Computed values

Formula & Symmetry & Theory & Remark & Excess enthalpy over a mechanical mixture of P-62m Hf$_6$GaBi$_2$ and P-62m Zr$_6$GaBi$_2$ [meV atom⁻¹] \\
\hline
Hf-Zr-Ga-Bi compound Hf$_4$Zr$_2$GaBi$_2$ & Amm2 & DFT-LDA & doubtful: it includes the strain energy of another functional's geometry & -27.20 \\